1. orthorhombic InB<sub>7</sub>P<sub>8</sub> [Imm2]: vdW-DF-C09 density of states within about 0.4 eV of the Fermi level 0.053 states/eV per atom
2. rhombohedral ordered Hf<sub>0.5</sub>Zr<sub>0.5</sub>C [R-3m]: LAK density of states within about 0.4 eV of the Fermi level 0.125 states/eV per atom
3. hexagonal iron monoantimonide [P6<sub>3</sub>/mmc], spin-unpolarized: BLYP density of states within about 0.4 eV of the Fermi level 1.477 states/eV per atom, energy relative to the ferromagnetic start 210.4 meV per Fe atom
4. TaNb2C3 [P-6m2], +2.4% biaxial strain in the (0001) plane, other dimensions held: PBE density of states within about 0.4 eV of the Fermi level 0.444 states/eV per atom
5. RuCo3Si8 [C2/m], at 6 GPa: PBEsol density of states within about 0.4 eV of the Fermi level 0.386 states/eV per atom
6. Te [C2/m]: PBE+D3(BJ) density of states within about 0.4 eV of the Fermi level 0.519 states/eV per atom, energy relative to the Pm-3m structure 2.89 meV/atom
7. hexagonal copper(II) selenide, +1.5% equibiaxial strain in (0001): PBEsol density of states within about 0.4 eV of the Fermi level 0.368 states/eV per atom
8. Fe [I-43m]: PBE (remark: doubtful) density of states within about 0.4 eV of the Fermi level 1.084 states/eV per atom, spin polarisation near the Fermi level -19.53 %
9. orthorhombic Ti<sub>8</sub>CN<sub>3</sub> [C222]: PW91 density of states within about 0.4 eV of the Fermi level 0.516 states/eV per atom
10. orthorhombic Al<sub>2</sub>Zn<sub>3</sub>Ge<sub>3</sub>N<sub>8</sub> [Cmm2], +0.75% equibiaxial strain in (001): PBEsol density of states within about 0.4 eV of the Fermi level 0.024 states/eV per atom, energy relative to the unstrained cell 0.800 meV/atom, mean in-plane stress, positive in tension 1.690 GPa
11. orthorhombic ReNb<sub>2</sub>WS<sub>8</sub> [Pmm2], -3% equibiaxial strain in (001): rev-vdW-DF2 density of states within about 0.4 eV of the Fermi level 0.281 states/eV per atom, energy relative to the unstrained cell 16.66 meV/atom, mean in-plane stress, positive in tension -4.992 GPa
12. NbMoAl10 [R-3]: r²SCAN density of states within about 0.4 eV of the Fermi level 0.205 states/eV per atom